{"formula": "bixbyite In2O3", "sg": "Ia-3, no. 206", "case": "indium-site magnesium neighboring oxygen-site nitrogen, charge +1, spin 1/2, on the In site with 6 O at a mean 2.19 Å, about C1 symmetry, nucleus: In with 5 O at 2.08 to 2.20 Å, 3.06 Å from the atom with the most spin", "xc": "DD-PBE0 on HSE06 geometries", "quadrupolar coupling constant C_Q of ¹¹⁵In [MHz]": -116, "N↑ − N↓ in the atom's Voronoi cell [electrons]": 0.003}